Simulation summary

We ran HSE06 on a C vacancy near the interface of SiO2 on the polar faces of 4H-SiC (model 3) (1.2 Å into the 4H-SiC from interface 1, the Si face, (0001), of 4H-SiC against SiO2, at a site bonded to 4 Si) (remark: one site in one model; the defect moves or rebonds away from this site) and found that its net spin moment (charge state +2) is 0.00 μB and its shortest distance across the vacancy, Si-Si (charge state +2) is 3.25 Å.